Simulation summary

Formula; Case; Theory; WBI between Sn and the donor N atom in the ligand ring; Lowest Sn–H2O bond order (Wiberg); Maximum Sn–OH₂ Wiberg bond index
[Sn(C2H3N3)(H2O)3]²⁺ in aqueous solution; "distorted seesaw, singlet, ligand bound by 1 ring N, protonated at ring N; ligand, in any protonation state: 1,2,4-triazole"; ωB97M-V/SMD//B3LYP-D4 with no outer waters; 0.46; 0.26; 0.35